First-principles data

formula  space group  case  theory  remark  overall reaction energy per removed atom [eV]
bulk solid phase of PbF2  Fm-3m  etch reaction PbF2(s) + pyridine(g) → PbF2(py)(g) (py = pyridine)  rev-vdW-DF2//r2SCAN+rVV10  only r2SCAN+rVV10 has a lab check's verdict  1.39
six-coordinated surface site of ScF3(100)  -  reaction Sc* + 3 F* + 3 Si(CH3)3(OCH3)(g) → Sc vacancy + Sc(OCH3)3(g) + 3 SiF(CH3)3(g) at a top Sc atom (originally bonded to 6 F), surface area of 1.62 nm² per cell  HSE06-D3(BJ)//r2SCAN+rVV10  r2SCAN+rVV10 missed its lab check on which materials etch; includes a rearrangement of the surface; the vacancy's form may be peculiar to r2SCAN+rVV10  5.06
amorphous ZrF4  -  reaction Zr* + 4 F* + H2(g) → Zr vacancy + ZrHF3(g) + HF(g) at a top Zr atom (originally bonded to 6 F), 1.39 nm² cell  r2SCAN+rVV10  this method missed its lab check on which materials etch; one site of one small amorphous model  5.23
bulk solid phase of LiF  Fm-3m  etch reaction LiF(s) + PEt3(g) → LiF(PEt3)(g)  HSE06-D3(BJ)//r2SCAN+rVV10  only r2SCAN+rVV10 has a lab check's verdict  2.27